Calculations on orthorhombic SrPdInGa3 [Cmcm, no. 63] with PBEsol yield a formation energy of -0.5 eV/atom. With PET-MAD-S 1.6 (machine-learned potential), we obtain for monoclinic HfTi3V6Mo4 [Cm, no. 8] a volume of 15 Å³/atom. Calculations on a Zn substitutional on Pd (Zn_{Pd}) (site 2 of 4) in tetragonal MgHf2Pd9 [P4/mmm, no. 123] (on 1 of 18 sublattice sites) with HISS yield a density of states within about 0.4 eV of the Fermi level of 0.143 states/eV per atom. With HISS, we obtain for monoclinic K3CaHP2O8 [C2/m, no. 12] a theoretical widest gap near the Fermi level of 7.781 eV and a theoretical gap between filled and empty levels of 7.781 eV. Calculations on a (010)-oriented surface of monoclinic Ca2RuSi2 [C2/m, no. 12] (d_slab = 6.4 Å) with PET-MAD-S 1.6 (machine-learned potential) yield a surface energy of 1.3 J/m2. With BLYP, we obtain for a neutral Ti vacancy defect (Vac_{Ti}) (site 2 of 3) in monoclinic Ti3MoNi4Si4 [Pm, no. 6] (24-atom host supercell, chemical potentials taken from the elemental phases) (remark: doubtful: it includes the strain energy of another functional's geometry) a formation energy of 2.2 eV. Calculations on orthorhombic CdZnHg2STe3 [Amm2, no. 38] with r2SCAN (remark: doubtful: the gap is so narrow that the bands may be inverted) yield a mean electron effective mass of 0.04 m_e. With HSE06, we obtain for monoclinic HfZrO [P2/m, no. 10] an elastic Debye temperature of 448.3 K.